DFT results

| Formula | Case | Functional | Remark | Energy of the crystal that it was cut from relative to the bulk α (corundum, R-3c) phase [meV per cation] |
|---|---|---|---|---|
| a free-standing (001) film of 6 cation layers cut from θ (C2/m) Al2O3 | indexed on a 11.8 × 2.9 × 5.6 Å cell, bare | PBEsol on r2SCAN+rVV10 geometries | not checked against measurements | 94.7 |